Gd1 N1 Sc2 Zn1 (P4/mmm) / TM / density of states within about 0.2 eV of the Fermi level: 0.742 states/eV per atom / spin polarisation near the Fermi level: -29.64 % / largest spin moment on one atom: 6.855 μB
Rh2Cd3 (P-3m1) / HSE06 / density of states within about 0.2 eV of the Fermi level: 0.249 states/eV per atom
fcc metallic rhodium, [111] axis strained uniaxially by +2.4% / WC / density of states within about 0.2 eV of the Fermi level: 1.370 states/eV per atom / mean Fermi velocity: 5.843 10⁵ m/s
Fe4 In1 Ti1 (F-43m) / OFR2 (remark: doubtful) / density of states within about 0.2 eV of the Fermi level: 0.622 states/eV per atom / spin polarisation near the Fermi level: 10.94 % / largest spin moment on one atom: 1.865 μB